LaInSiGe (space group No. 156) by r2SCAN → cell volume per atom 24.5 Å³/atom